DFT results

formula & symmetry & system & functional & remark & result \\
\hline
Sb substituting for Si at the (103)[010] symmetric tilt grain boundary in C11b MoSi2 & - & one solute atom per 0.99 nm² & DFT-PBEsol & not checked against measurements & Δ(2γ_int) per solute atom in the Rice-Wang model, solute in the as-cleaved position (negative = embrittling) -2.10 eV \\
a-InGaZnO (In:Ga:Zn = 3:1:2) & - & In atom (bonded to 6 O; 3.87 Å from the defect) at an O vacancy holding one H (charge -1; as H on metal; the missing O was bonded to 1 In and 2 Zn; nearest metals Zn at 1.8 Å, In at 1.9 Å, Zn at 1.9 Å, In at 3.1 Å and Ga at 3.5 Å) & DFT (r2SCAN) & such values missed their lab check, which had only other elements; a learned potential made the glass; it may ionize in a larger cell; metals trap two of the electrons, and in HSE06 such forms are almost never as stable as charge +1 & C_Q (e²qQ/h) of ¹¹⁵In -109 MHz; quadrupole asymmetry parameter η 0.80 \\
interfacial diffusion of Sn along the Ti-terminated Ir(111)–TiN(111) coincidence boundary & - & domain-matched at 16:13 surface unit cells, 13.9° twist, TiN carrying strains of 0.8% and 0.8% & RPBE & the same calculation in r2SCAN missed its lab check; an idealized interface & relative energy of substitutional Sn, referenced to the most stable Sn state there 0.00 eV \\
gas-phase proton-transfer reaction SiCl(CH$_{3}$)$_{3}$ + HI → SiClI(CH$_{3}$)$_{2}$ + CH$_{4}$ & - & - & PBE0-D3(BJ)//ωB97X-D3(BJ) & the same calculation in ωB97M-V missed its lab check on activation energies & ΔH‡ (298 K, singlet path, vs. separated reactants) 128.0 kJ/mol \\
amorphous InGaZnO4 of low density (4.75 g/cm³) & - & Zn atom (neighbours O at 1.83, 1.85 and 2.40 Å; nearest metal In at 2.80 Å; 2.42 Å from the defect) at an O vacancy holding one H (charge 0; as H on metal; the missing O was bonded to 2 In and 1 Zn; nearest metals In at 1.6 Å, Zn at 2.4 Å, In at 2.4 Å, Ga at 3.0 Å and In at 3.7 Å) & DFT (r2SCAN) & not checked against measurements; a learned potential made the glass; it may ionize in a larger cell; the isotropic part lacks core polarization; this form is never the stable one in HSE06 & isotropic ⁶⁷Zn hyperfine coupling constant 125 MHz; principal ⁶⁷Zn hyperfine coupling constant of smallest magnitude 112 MHz; ⁶⁷Zn hyperfine principal value (intermediate in magnitude) 121 MHz; largest-magnitude principal value of the ⁶⁷Zn hyperfine tensor 143 MHz \\
cubic yttrium oxide & - & nitrogen-nitrogen pair (N$_{\mathrm{O}}$–N$_{\mathrm{O}}$), charge +3, C1 symmetry, local vibrational mode: the only one, mainly a stretch of N-N & HSE06 at r2SCAN's lattice & its lab check passed, but had no case like this & harmonic frequency ω 1992 cm⁻¹ \\
Ga-doped Zn$_{2}$SnO$_{4}$ (P$_{4122}$), 6.25% Ga_Zn, 1.5×10²¹ cm⁻³ & - & periodic array of neutral dopants, site beside 6 O, at the undoped r2SCAN lattice, a competing form, moved to the site beside 4 O, site symmetry 2 & DFT (r2SCAN) & not checked against measurements & energy relative to the preferred form with site symmetry 2 0.25 eV; average distance from Ga to its nearest neighbors 1.894 Å; distance from Ga to its closest neighboring atom 1.880 Å; longest Ga nearest-neighbor bond length 1.909 Å; Ga off-center displacement 0.02 Å \\
single Ag interstitial in silicon-rich amorphous SiN:H with 13% H content & - & charge state 0, averaged over cells & DFT (r2SCAN) & the glass is a bond-switching model; the guest binds to a flaw of the glass in some cells & initial-state total magnetic moment for migration 1 μ_B; shortest interatomic distance to Ag in the initial state of migration 2.08 Å; initial-state strain energy of the glass matrix for migration 2.42 eV \\
4H-silicon carbide & P6$_{3}$mc & gold in an interstitial position (Au$_{\mathrm{i}}$), 4H host, orientation-averaged, defect in the +1 charge state, scattering by free electrons and holes omitted & r2SCAN + T-matrix and Boltzmann transport & this method missed its lab check on dopants that give free carriers; the defect's scattering is probably a little low; rough, as it's largely extrapolated to long waves; rough, as a distortion around the defect is nearly unstable; its structure depends on the supercell's size & lattice thermal conductivity κ$_{L}$ (300 K, 1e21 defects/cm³) 20.7 W/m-K \\
amorphous SrTiO3 & - & reaction Sr-O + NH3 → Sr-NH2 + H-O of one molecule with one Sr-O bond, at one 2.5 Å bond picked as typical, with the attacked Sr bonded to 8 O, and the leaving O to 1 Ti and 4 Sr at angles of 87°, 95°, 104° and 105° to the bond, in the product & r2SCAN+rVV10 & a learned potential made the glass; other bonds change too; the attacked bond doesn't fully break & distance between the attacked Sr and the leaving O 2.65 Å; distance between the attacked Sr and the N of the molecule 2.89 Å; N(molecule)–H(transferred) distance 3.38 Å; r(leaving O···transferred H) 0.98 Å \\
amorphous In-Ga oxide (In:Ga = 1:2) & - & O atom (bonded to 2 In and 1 Ga; 3.44 Å from the defect) at an O vacancy holding one H (charge -1; as H on metal; the missing O was bonded to 3 Ga; nearest metals Ga at 2.0 Å, Ga at 2.0 Å, Ga at 2.6 Å, In at 3.2 Å and Ga at 3.3 Å) & LAK on r2SCAN geometries & such values missed their lab check; a learned potential made the glass; metals trap two of the electrons, and in HSE06 such forms are almost never as stable as charge +1 & ¹⁷O quadrupole coupling constant (C_Q) 4.92 MHz \\
As on Ga's site near the interface of HfO2 on GaAs(110) & - & 1.1 Å into the GaAs from interface 2, the lower (110) face of GaAs against HfO2, at a site bonded to 3 As + 1 O & TASK & one site in one model; one charge is only metastable; the same calculation in HSE06 missed its lab check & defect transition level (+2/0) above E$_{V}$ of GaAs -0.15 eV; defect transition level (+1/0) above E$_{V}$ of GaAs -0.37 eV \\